Computed values

Calculations on the reaction [C4H10O2Si]H* + HfCl4 → [C4H10O2Si]HfCl3* + HCl at a full inhibitor layer of butyltrihydroxysilane (bound by Si(nBu)(OH)3 + H* → SiC4H11O2* + H2O; 2.8 per nm²) on amorphous SiO2 with 4.1×10¹⁴ OH/cm² (supercell area 1.45 nm², p_gas = 10 Pa) with transition-state theory on r2SCAN+rVV10 (remark: not checked against measurements; one patch of a glass that a learned potential made; the slab has a lower form; with estimated vibrations) yield a log10 of the site-normalised net rate (s⁻¹) at 150 °C, parallel reactions not considered of 3.1, a log10 of the site-normalised net rate (s⁻¹) at 250 °C, parallel reactions not considered of 4.1 and a log10 of the site-normalised net rate (s⁻¹) at 350 °C, parallel reactions not considered of 4.1.
With r2SCAN+rVV10, we obtain for the reaction Si-O + NH3 → Si-NH2 + H-O of one molecule with one Si-O bond in organosilicate glass (SiCOH) with CH2 as a quarter of its bridges (modelled as Si32C16O48H32) (at one 1.62 Å bond picked as typical, with the attacked Si bonded to 4 O, and the leaving O to 2 Si at an angle of 136° to the bond, in the product) (remark: the glass is a bond-switching model) a QTAIM charge of the attacked Si center of 3.22 e, a net Bader charge on the departing O of -1.49 e, a Bader charge of the nitrogen from the molecule of -1.63 e and a net Bader charge on the transferring H of 0.67 e.
Calculations on an In atom (bonded to 5 O; 3.59 Å from the defect) at interstitial H (charge -1; as H on metal; nearest metals In at 1.9 Å, In at 2.1 Å, In at 3.6 Å, In at 3.7 Å and In at 3.8 Å) in amorphous In-Zn-O with In:Zn = 2:1 with LAK on r2SCAN geometries (remark: such values missed their lab check, which had only other elements; a learned potential made the glass; usually not the lowest form at this charge) yield a ¹¹⁵In quadrupolar coupling constant C_Q of 248 MHz.
With r2SCAN meta-GGA, we obtain for an O atom (bonded to 4 In; 3.09 Å from the defect) at an O vacancy (charge +2; the missing O was bonded to 3 In; nearest metals In at 2.5 Å, In at 2.9 Å, In at 3.2 Å, In at 3.6 Å and In at 3.8 Å) in amorphous In2O3 (remark: such values missed their lab check; a learned potential made the glass; includes a lasting rearrangement of the glass) a ¹⁷O C_Q of 1.79 MHz and an EFG asymmetry parameter η of 0.21.
Calculations on polar orthorhombic (Pca21) HfO2 with La on 3.12% of the cation sites and Nb on 3.12% of the cation sites (stress-free, one quasi-random Hf30LaNbO64 cell, uniform polarization reversal with the polar and spacer layers swapping roles) with HSE06 on r2SCAN+rVV10 geometries (remark: not checked against measurements; may be too low, as this method's own top may lie elsewhere; another path to the same state is lower) yield a transition-state energy for polarization switching, relative to the initial polar state of 36.8 meV per formula unit.
With rev-vdW-DF2, we obtain for the reaction Mo(N(CH3)2)4* + H* → Mo(N(CH3)2)3* + HN(CH3)2* on Si-terminated Mo3Si(110) (remark: this method missed its lab check; an adsorbed state has a lower form, perhaps behind a barrier; the program warned about an electronic state; only an estimate, as no saddle converged) a barrier height from the separately adsorbed reactants of 1.11 eV.
With DD-PBE0, we obtain for one F atom replacing one O atom in amorphous In-Ga-Zn oxide (In:Ga:Zn atomic ratio 1:2:1) (on O site, pre-defect bond distances to Ga/Zn/In = 1.84/1.92/2.10 Å) (remark: a learned potential made the glass; not checked against measurements; one site in one model) a ΔE_rxn of O vacancy filling (½F2 reference, charge 0 → +1, EF = EC, negative when favored) of -4.06 eV and a ΔE_rxn of O vacancy filling (½F2 reference, charge +2 → +1, EF = EC, negative when favored) of -4.96 eV.
Calculations on gaseous TiCl3I⁻ (doublet, anion of: trichloroiodotitanium) with ωB97X-D3(BJ) yield a titanium–chlorine distance (centre to ligand) of 2.272 angstrom, an internuclear separation R(Ti–I) of 2.638 angstrom, a minimum bond angle θ(Cl–Ti–Cl) of 106 degrees, a max. bond angle Cl-Ti-Cl of 114 degrees, a min ∠Cl-Ti-I of 106 degrees and a maximum Cl-Ti-I angle of 110 degrees.
Calculations on the niobium–palladium neutral-atom pair in isolation (pair energy minus the sum of the isolated-atom energies, lowest state found) with scalar-relativistic LDA (remark: not checked against measurements) yield an interaction energy at a separation of 0.3 Å of 11073.9 eV, an interaction energy at a separation of 0.35 Å of 7588.2 eV, an interaction energy at a separation of 0.4 Å of 5287.3 eV, an interaction energy at a separation of 0.45 Å of 3724.6 eV, an interaction energy at a separation of 0.5 Å of 2711.8 eV and an interaction energy at a separation of 0.6 Å of 1544.3 eV.
Calculations on one Ar atom in a-AlN (at rest in the lowest-energy site of one cell, centered 1.45 Å from the nearest atom of the pristine glass, shortest contact Ar–Al 2.47 Å) with r2SCAN+rVV10 (remark: a learned potential made the glass; bonds of the glass change; counted from a lower form of the glass) yield a Bader atomic charge Q(Ar) of -0.14 e, a largest single-atom displacement of the glass network of 1.68 angstrom and a glass strain energy of 0.98 eV.
With r2SCAN meta-GGA, we obtain for fcc Cu Σ9 (221)[1-10] symmetrical tilt grain boundary with H impurity (area per solute atom of 0.77 nm²) (remark: this method missed its lab check) an E_seg at the most stable segregation site, relative to an interstitial site in bulk Cu (negative if bound) of -0.20 eV.
Calculations on SiFI2* → SiFI* + I* on the Si-terminated tetragonal WSi2(112) surface with harmonic transition-state theory on optB88-vdW//rev-vdW-DF2 (remark: the same calculation in rev-vdW-DF2 missed its lab check on barriers; the surface itself rearranges) yield a log10(kf/s⁻¹) at 200 °C of 12.3, a log10(kf/s⁻¹) at 300 °C of 12.4, a log10(kf/s⁻¹) at 400 °C of 12.4 and a 300 °C reverse rate constant per site at unit coverages, log10(k/s⁻¹) of 8.9.
Calculations on a Zn atom (bonded to 4 O at 1.97 to 2.11 Å) in amorphous multicomponent oxide with In, Ga and Zn cations in a mole ratio of 1:3:6 (defect-free quenched configuration #4) with r2SCAN meta-GGA (remark: such values missed their lab check; a learned potential made the glass) yield a ⁶⁷Zn NQCC (C_Q) of 43.1 MHz and an EFG asymmetry parameter η of 0.03.
With RPBE//rev-vdW-DF2, we obtain for SiH4 on the (111) surface of nickel (remark: the same calculation in rev-vdW-DF2 missed its lab check on binding energies; some starts fell apart, so it may be short-lived) a ΔG_ads (harmonic approximation, 200 °C, 10 Pa) of -0.04 eV, a ΔG_ads (harmonic approximation, 300 °C, 10 Pa) of 0.17 eV and a ΔG_ads (harmonic approximation, 400 °C, 10 Pa) of 0.38 eV.
With r2SCAN+rVV10, we obtain for C2H2 on the hydroxylated (0001) face of alpha-phase Al2O3 bearing 15.3 bridging OH nm⁻² (not dissociated, surface concentration 0.73E14 cm-2) (remark: not checked against measurements) a binding energy to the surface (negative if bound) of -0.35 eV.
With r2SCAN + Landauer transport, we obtain for C at the Σ3 (110) twist grain boundary in bcc Mo (interstitial, 4.75 solute atoms per nm²) (remark: this method missed its lab check on pure metals' clean boundaries; may not be converged) an impurity-induced excess boundary resistance (resistance × area) of 0.136 fΩ m², a specific resistance of 0.896 fΩ m², a mean reflection coefficient for electrons of 50.9 % and a Landauer conductance per unit area of 0.5682 ×10¹⁵ S/m².
With r2SCAN meta-GGA, we obtain for Mo interstitial in a-GeSe2 (net charge +3, mean of per-cell minimum-energy sites) (remark: a learned potential made the glass; the guest binds to a flaw of the glass in some cells; charge or spin leaves the guest in some cells) an atoms-in-molecules (AIM) charge on Mo of 1.28 e and a net spin magnetization of 1 μB.
With DD-PBE0 on HSE06 geometries, we obtain for a Cu(Ti) center in rutile (TiO2) (charge +2, spin 5/2, about C1 symmetry, nucleus: Cu with 6 O at 1.95 to 1.97 Å, part of the defect and with the most spin) (remark: not checked against measurements; a lower, rearranged state exists) a copper-63 quadrupolar coupling constant of 7.65 MHz.
Calculations on the third intermediate in the aqueous cleavage of the Si-O bond of SiF3-OSO2OH (a cluster model of SiO2 in sulfuric acid) by acid hydrolysis with H3O⁺ (3 further explicit waters, etchant at 1 mol/L, associative path; at this point: adduct) with ωB97M-V/SMD//B3LYP-D4 yield a Si-O Wiberg bond order (bond to the leaving group) of 0.44, an intrinsic atomic orbital partial charge on the central silicon atom of 2.04 e and an IAO charge on the leaving O of -0.93 e.
With r2SCAN + a Boltzmann size-effect model, we obtain for SrNi3Ge2 (P63/mmc) ((10-10) top surface, current in that plane and perpendicular to [-12-10], single crystal with fully diffuse surfaces) (remark: not checked against measurements; its bulk resistivity comes from a calculation that missed its lab check) an electrical resistivity at T = 295 K for a square cross-section interconnect line with 5 nm width of 627 μΩ-cm, an electrical resistivity at T = 295 K for a square cross-section interconnect line with 10 nm width of 406 μΩ-cm and an electrical resistivity at T = 295 K for a square cross-section interconnect line with 20 nm width of 294 μΩ-cm.
Calculations on one H2 molecule in amorphous Si40C44H60 (SiC:H, [H] = 42 at.%) with transition-state theory on PBE0-D3(BJ) on r2SCAN+rVV10 geometries (remark: not checked against measurements; the glass is a bond-switching model; uncertain by an order of magnitude or more; a real film may be far more permeable) yield a log10 permeability in mol/(m s Pa) at 25 °C (dilute-gas limit, median of 5 cells) of -25.1, a log10 permeability in mol/(m s Pa) at 200 °C (dilute-gas limit, median of 5 cells) of -20.7 and a log10 permeability in mol/(m s Pa) at 400 °C (dilute-gas limit, median of 5 cells) of -18.4.
Calculations on the gas-phase dissociative ionization e⁻ + SnFBr3 → SnFBr2 + Br⁺ + 2 e⁻ with PBE0-D3(BJ)//ωB97X-D3(BJ) (remark: not checked against measurements) yield a thermochemical onset at 0 K of 14.69 eV.
With RPBE//rev-vdW-DF2, we obtain for the transfer of one CH3C(CH2)CH3 ligand from adsorbed Rh(CH3C(CH2)CH3)Cl2 onto the Al/Rh-terminated RhAl(110) surface to leave adsorbed RhCl2 (remark: no saddle, as the path falls straight to the products) a top of the proposed energy profile, referenced to the adsorbed reactant of 0.16 eV.
Calculations on the gas-phase dissociative ionization e⁻ + TaCl4(OEt) → TaCl4⁺ + OEt + 2 e⁻ with B2GP-PLYP-D3(BJ)//ωB97X-D3(BJ) (remark: not checked against measurements; a structure keeps a stray imaginary mode) yield a thermochemical onset at 0 K of 11.31 eV.